Simulation summary

| Crystal | Case | Functional | Remark | Exit angle of the reflected Xe (from the normal) [degrees] | Scattering angle of the reflected Xe (from its incident direction) [degrees] |
|---|---|---|---|---|---|
| a-SiO2 with F (reconstructed) | one impact of a neutral 25 eV Xe atom, normal incidence, aim point 0.1 Å from the highest-lying Si, line–atom distances 0.89 Å (F, 0.8 Å above top) and 0.10 Å (Si, 0.4 Å below top), 0 K slab | r2SCAN molecular dynamics | not checked against measurements; one trajectory, not a mean; a learned potential made the glass | 22 | 158 |